r2SCAN+rVV10 predicts that the reaction In (second layer) + Ge (top layer) → In (top layer) + Ge (second layer) (direct exchange between the top two layers; the two bonded atoms swap places directly, with no adatom or vacancy to help) on clean Si(001)-2×1, with its top layer of Ge (2.36 nm² cell) (remark: not checked against measurements) has an E_rxn of -0.71 eV.
r2SCAN+rVV10 with HSE06 band edges predicts that the N interstitial in zinc-blende InP (remark: a lower state may be missing) has a highest thermodynamically stable charge state of 1 e and a q_min (lowest stable charge state) of 0.00 e.
RPBE on rescaled PBEsol geometries predicts that the step along [010] on the Al-terminated (100) surface of NiAl [Pm-3m, no. 221] (single-height unreconstructed steps separated by 8.6 Å terraces on (301), edge termination ranked second in stability by PBEsol at the centre of the chemical potential window, lowest coordination number 6 on Al, surplus of 0.5 Al atoms per period with respect to bulk and terraces) (remark: such dipoles came out smaller than the few measured ones) has a step dipole moment per repeat unit (positive when it reduces the work function) of -0.147 D.
rev-vdW-DF2//r2SCAN+rVV10 gives the reaction APTES → C9H22NO3Si* + H* (by C-H scission; APTES = (3-aminopropyl)triethoxysilane) on clean Ru(0001) surface (A = 1.01 nm² per cell) (remark: not checked against measurements) a reaction energy with the products still adsorbed and the surface annealed, referenced to the separated reactants of -2.68 eV.
HSE06 predicts that Al at the Ti position in rutile TiO2 [P4_2/mnm, no. 136] (charge +1, spin 1, about Cs symmetry, nucleus: O with 3 Ti at 1.95 to 1.96 Å, 2.73 Å from the atom with the most spin, mean of 4 alike) has a smallest-magnitude principal value of the ¹⁷O hyperfine tensor of 0.18 MHz, an intermediate-magnitude principal value of the ¹⁷O hyperfine tensor of 0.24 MHz, a ¹⁷O principal hyperfine coupling constant (largest in magnitude) of -5.32 MHz and a core-polarization contribution to the ¹⁷O isotropic hyperfine coupling constant of 1.44 MHz.
rev-vdW-DF2 gives MoOCl3 adsorbed on the Mo(321) surface (remark: this method missed its lab check on binding energies; some starts fell apart, so it may be short-lived) a ΔG of adsorption at 200 °C and a pressure of 10 Pa, harmonic adsorbate model of -4.92 eV, a ΔG of adsorption at 300 °C and a pressure of 10 Pa, harmonic adsorbate model of -4.61 eV and a ΔG of adsorption at 400 °C and a pressure of 10 Pa, harmonic adsorbate model of -4.30 eV.
r2SCAN+rVV10 gives AlMe2Cl adsorbed on bare amorphous InGaZnO4 (non-dissociative adsorption, θ = 0.86 nm⁻²) (remark: not checked against measurements; one small patch, and a learned potential made the glass; counts from the monomer, though the vapour can be largely dimers; at best metastable, as a reacted form is lower in r2SCAN+rVV10) an energy of adsorption, negative when adsorption is favorable of -3.03 eV.
rev-vdW-DF2 predicts that Al(acac)I2 adsorbed on Al-terminated θ-CuAl2(001) (acac: acetylacetonate) (remark: this method missed its lab check; an adsorbate has partly split) has an Ead (negative = bound) of -2.28 eV and a formation energy w.r.t. Al(s) + CH4(g) + H2O(g) + HI(g) + H2(g) of -0.87 eV.
HSE06+D3(BJ) gives an O vacancy near the interface of amorphous HfO2 on monolayer WS2 (1.1 Å into the amorphous HfO2 from interface 1, at a site bonded to 2 Hf, Fermi level at the VBM of monolayer WS2, against O2 molecules) (remark: one site in one model; the defect moves or rebonds away from this site; a lower structure may be missing; not checked against measurements) an E_f (q = +2) of 0.01 eV.
B2GP-PLYP-D3(BJ)//ωB97X-D3(BJ) gives the gas-phase dissociative electron attachment e⁻ + PdCp(allyl) → PdCp + allyl⁻ (remark: not checked against measurements; a structure keeps a stray imaginary mode) a thermodynamic energy threshold E_thr at 0 K of 2.89 eV.
r2SCAN gives a Ga atom (neighbours O at 1.83, 1.84, 1.85 and 1.89 Å; nearest metal Ga at 3.12 Å; 6.7 Å from the defect) at an O vacancy holding one H (charge 0; as H on metal; the missing O was bonded to 1 In, 1 Ga and 2 Zn; nearest metals Ga at 1.6 Å, Zn at 1.9 Å, In at 2.6 Å, Zn at 2.6 Å and Zn at 3.6 Å) in non-crystalline In–Ga–Zn oxide with [In]:[Ga]:[Zn] = 1:3:2 (remark: not checked against measurements; a learned potential made the glass; it may ionize in a larger cell; this method's Ga and In couplings were 30 to 70% too small in two measured radicals; the isotropic part lacks core polarization; this form is never the stable one in HSE06) a Ga-69 isotropic HFCC of 59.2 MHz, a ⁶⁹Ga principal HFCC (smallest in magnitude) of 57.8 MHz, an intermediate-magnitude principal value of the ⁶⁹Ga hyperfine tensor of 58.0 MHz and a ⁶⁹Ga hyperfine tensor eigenvalue of greatest magnitude of 61.8 MHz.
ωB97M-V//ωB97X-D3(BJ) predicts that gaseous Se(SH) (name: (sulfanyl)selenium) (remark: not checked against measurements) has an IE_v of 9.11 eV, an EA (vertical) of 1.78 eV, an adiabatic electron affinity (AEA) of 1.93 eV and a vertical electron detachment energy of the anion of 2.01 eV.